Crystal	Case	Theory	Remark	C_Q(¹⁷O) [MHz]	Electric-field-gradient (EFG) asymmetry η
low-density a-InGaZnO<sub>4</sub> model with ρ = 5.53 g·cm⁻³	O atom (bonded to 3 Ga; 2.80 Å from the defect) at an O vacancy (charge 0; the missing O was bonded to 2 Ga and 2 Zn; nearest metals Ga at 1.2 Å, Zn at 1.8 Å, Zn at 1.9 Å, Ga at 2.6 Å and Ga at 2.9 Å)	r2SCAN meta-GGA	such values missed their lab check; a learned potential made the glass	6.31	0.37